First-principles data

Crystal  Space group  Functional  Remark  Net moment [μB per atom]
Ba3PN  Pnma  r²SCAN+rVV10  -  0.00
ZrMo2O8  P-3m1  DFT (r2SCAN)  -  0.00
Ra3Pd8  P-4m2  DFT (r2SCAN)  -  0.00
BaCu2Ga  R-3m  DFT (r2SCAN)  -  0.00
B2 LiMg  Pm-3m  DFT-PBEsol  -  0.00
Ba2InSbO6  Fm-3m  r²SCAN+rVV10  -  0.00
CaBe2Sb2  P-3m1  r²SCAN+rVV10  -  0.00
Au2Re3Se6  C2/c  DFT (r2SCAN)  -  0.00
Rb2LiVO4  Cmc21  DFT (r2SCAN)  -  0.00
TbMgNi2Sb2  R3m  DFT (r2SCAN)  4f moments left out  0.00
RuOsIrP2  P3m1  DFT (r2SCAN)  -  0.00
Ni6SnGe3Si2  Pmn2_1  DFT (r2SCAN)  -  0.00
rhombohedral perovskite LaAlO3  -  DFT (r2SCAN)  -  0.00
Sc2Ir  I4/mmm  DFT-PBE  -  0.00
rhombohedral BS  -  DFT (r2SCAN)  -  0.00
Ca5ZnO6  C2/m  DFT (r2SCAN)  -  0.00
Tl2SnO3  Cmcm  DFT (r2SCAN)  -  0.00
Li2MgOF2  I4/mmm  DFT (r2SCAN)  -  0.00
YScO2Te  Cmcm  hybrid DFT (HSE06)  -  0.00
NiBe4Al  F-43m  BEEF-vdW  -  0.00
KCu5Te4  I4mm  r²SCAN+rVV10  -  0.00
Zr2Bi  I4/mmm  r²SCAN+rVV10  -  0.00
ThRe2SiC  Cmcm  DFT (r2SCAN)  -  0.00
glaserite-type K3NaCr2O8  -  DFT (r2SCAN)  -  0.00
CeFeCoGe2  I-4m2  DFT (r2SCAN)  -  0.00
Co3NiB4  Pm  DFT (r2SCAN)  -  0.00
CsLiO  Pnma  HSE06+D3  -  0.00
CO2-I  -  DFT (r2SCAN)  -  0.00
CuScTe2  I-42d  DFT (r2SCAN)  -  0.00
TiOF2  C2  r²SCAN+rVV10  -  0.00
LuCdO(BO3)  Pnma  DFT (r2SCAN)  -  0.00
TiGeO4  Pnc2  DFT (r2SCAN)  -  0.00